{"compound": "regular O atom (as a self-trapping site) near the interface of amorphous HfO2 on amorphous SiO2", "system": "site in the amorphous HfO₂ film, 4.6 Å off interface 2, CN = 2 (Hf)", "method": "HISS", "remark": "one site in one model; the defect moves or rebonds away from this site; not converged with the cell's size; the same calculation in HSE06 missed its lab check", "transition level above valence band of amorphous HfO2 (+3/0) [eV]": 1.32}
{"compound": "extra O atom at an interstitial site near the amorphous HfO₂/amorphous Al₂O₃ interface", "system": "a-Al₂O₃, distance to interface 2 = 0.3 Å, q = 0: bonds to 2 Al + 1 Hf, q = -2: bonds to 2 Al + 1 Hf", "method": "r²SCAN", "remark": "one site in one model; a metastable level in HSE06; the same calculation in HSE06 missed its lab check", "transition level above valence band of amorphous HfO2 (0/-1) [eV]": 1.50}